First-principles data

BaAg2SnSe4 [Ama2, #40]; DFT-r2SCAN; ρ 5.58 g/cc; energy above the convex hull of competing phases 8 meV per atom; E_coh 3.51 eV atom⁻¹; vs experiment: BaAg2SnSe4 (orthorhombic, I222): density = 5.88 g/cm³ (X-ray density)
LiLa3Se4 [Pm-3m, #221]; DFT-PBEsol; elastic shear modulus 34 GPa; Young modulus 87 GPa